Q: What does HSE06 ΔSCF give for a Zr atom (bonded to 5 O at 2.00 to 2.13 Å; 2.4 Å from the defect's centre; 0.4 Å into the amorphous ZrO2 from the interface) at an O vacancy (charge 0; 2.0 Å into the amorphous Al2O3 from the interface) in a stack of a-ZrO2/a-Al2O3 stack (remark: atoms' shifts narrowly missed their lab check; one small model of the interface)?
A: The Zr 3d core-level shift with respect to the mean binding energy in the interior of a-ZrO2 without the defect is -0.45 eV.

Q: What does r2SCAN ΔSCF give for Mg on Si's site next to Zr on Si's site in α-quartz SiO2 (space group P3221) (charge -2, atom: Zr with 4 O at 1.84 to 2.00 Å, part of the defect) (remark: such values missed their lab check, which had only other elements)?
A: The Zr 3d binding energy minus that of zirconium substituting for silicon in charge state 0 is -2.54 eV, the Zr 3d initial-state CLS vs. Zr_Si (q = 0) is -2.57 eV and the final-state contribution to the Zr 3d core-level shift relative to Zr on the Si site in charge state 0 is 0.03 eV.

Q: What does HSE06 ΔSCF on r2SCAN geometries give for an O vacancy neighboring a substitutional La impurity at the Hf site in HfZrO4 (hafnium zirconate) (space group Pc) (polar orthorhombic phase, Hf and Zr in alternate (001) planes, charge -3, on the O site with 2 Hf at 2.04 to 2.13 Å and 1 Zr at 2.17 Å, atom: Zr with 6 O at 2.07 to 2.58 Å, 2.0 Å from the defect) (remark: such values missed their lab check, which had only other elements; less sure, as charge may have moved towards the hole)?
A: The Zr 3d BE shift vs. pristine crystal is -2.68 eV.

Q: What does r2SCAN ΔSCF give for a Zr atom (bonded to 6 O at 2.05 to 2.26 Å and 1 F at 2.25 Å; bonded to the added F; 3.0 Å into the orthorhombic Hf0.5Zr0.5O2 from the electrode's outer plane that the polarization points away from) at interstitial F (2.1 Å into the orthorhombic Hf0.5Zr0.5O2 from the electrode's outer plane that the polarization points away from) in a stack of TiN(111)/o-Hf0.5Zr0.5O2/TiN(111) capacitor with 5.6 excess O atoms/nm² (remark: atoms' shifts narrowly missed their lab check; one small model of the interface; the oxide has a head-to-head domain wall; without the defect, a final state screened by an electron from the metal, up to 1 eV under the poorly screened one; a final state screened by an electron from the metal, up to 1 eV under the poorly screened one)?
A: The change in the same atom's Zr 3d binding energy on introducing the defect is -0.06 eV.

Q: What does PBEsol ΔSCF on HSE06 geometries give for a Zr atom (bonded to 2 F at 2.04 to 2.15 Å and 5 O at 2.04 to 2.16 Å; bonded to the added F; 1.6 Å into the orthorhombic Hf0.5Zr0.5O2 from the interface) at an O vacancy with added 2 F (charge 0; 0.7 Å into the orthorhombic Hf0.5Zr0.5O2 from the interface) in a stack of orthorhombic Hf0.5Zr0.5O2(100) on amorphous SiO2 (remark: atoms' shifts narrowly missed their lab check; one small model of the interface; the alloy is an ordered stand-in)?
A: The Zr 3d CLS referenced to the mean line inside the orthorhombic Hf0.5Zr0.5O2 without the defect is 0.22 eV, the initial-state term of the Zr 3d binding-energy shift relative to the average line in the orthorhombic Hf0.5Zr0.5O2 without the defect is 0.02 eV and the final-state binding-energy shift ΔE_final of Zr 3d w.r.t. the interior average of defect-free o-phase Hf0.5Zr0.5O2 is 0.20 eV.

Q: What does r2SCAN ΔSCF on HSE06 geometries give for a Zr atom (bonded to 6 O at 1.96 to 2.35 Å; 2.0 Å from the defect's centre; 0.3 Å into the amorphous SiO2 from the SiO2/Hf0.5Zr0.5O2 interface nearest the channel's lower face) at an O vacancy (charge 0; 0.1 Å into the amorphous SiO2 from the SiO2/Hf0.5Zr0.5O2 interface nearest the channel's lower face) in a stack of Hf0.5Zr0.5O2/SiO2 on a (001)-oriented silicon substrate (remark: atoms' shifts narrowly missed their lab check; one small model of the interface; without the defect, a final state kept from drawing electrons into an empty level; a final state kept from drawing electrons into an empty level)?
A: The change in the same atom's Zr 3d binding energy on introducing the defect is -1.03 eV.

Task: estimate the PBEsol ΔSCF on r2SCAN geometries result for a substitutional Sr impurity at the Zr site neighboring a substitutional N impurity at the O site in monoclinic zirconium(IV) oxide (space group P21/c) (charge -1, on the O site with 3 Zr at 2.05 to 2.16 Å, atom: Zr with 6 O at 1.97 to 2.42 Å and 1 N at 2.13 Å, 2.1 Å from the defect) (remark: such values missed their lab check, which had only other elements).
Answer: Zr 3d BE shift vs. pristine crystal -0.59 eV